Simulation summary

[PET-OMat-S (machine-learned potential)] Zr4YO9 (P1, triclinic), at p = 7.5 GPa: min. optical phonon freq. at Γ (imag. as negative) = 110.3 cm-1
[PET-OMAD-S (machine-learned potential)] Pt4VTa3 (I4/mmm, tetragonal): formation energy per atom = -0.63 eV atom⁻¹